DFT results

formula; case; method; remark; nearest-neighbor distance from the molecule's O to surface Al [angstrom]; h(Mo) of the precursor above the uppermost heavy atom of the unperturbed layer [angstrom]; net Bader charge of the adsorbed molecule [e]
amorphous Al2O3 surface bearing 7.2 OH groups per nm²; "Mo(CO)6 adsorbed on a full inhibitor layer of acetic acid (bound by AcOH + OH* → C2H3O2* + H2O; 5.4 per nm²), 1.11 nm² surface unit cell"; r2SCAN+rVV10; "one patch of a glass that a learned potential made; the reference layer relaxed to a lower form; the slab has a lower form"; 3.28; 2.1; -0.02